A-type Lu2O3 | GGA-PBEsol | directionally averaged hole effective mass (harmonic mean): 0.843 m0
indium gallium antimonide In4GaSb5 (space group R-3m) | GGA-PBEsol | volume: 26.6 Å3/atom